Simulation summary

According to r2SCAN, ordered YSe$_{0.25}$S$_{0.75}$ (space group Pm$\bar{3}$m) has a nearest neighbours (Y–S) of 2.79 Å and a nearest neighbours (Y–Se) of 2.79 Å.
According to r2SCAN, F$_{6}$HIrK (space group P1) has a field gradient Vzz (K) of -1.78 ×10²¹ V/m², a field gradient's asymmetry (K) of 0.54, a quadrupole coupling size (K) of 2.60 MHz, a highest NQR line (K) of 1.36 MHz, a field gradient Vzz (H) of 0.83 ×10²¹ V/m² and a field gradient's asymmetry (H) of 0.37.